First-principles data

polar orthorhombic Hf0.5Zr0.5O2 (space group Pca2_1) with 3.12% of the cations replaced by Mg and 3.12% by W, σ = 0, single SQS configuration, Hf15Zr15MgWO64; r²SCAN; mean static k value at fixed strain: 24.5; static dielectric tensor component ε_11 at fixed strain, with 1 along the long axis a: 21.0; static dielectric constant along b at fixed strain: 26.4; clamped static relative permittivity along the polar axis c: 26.1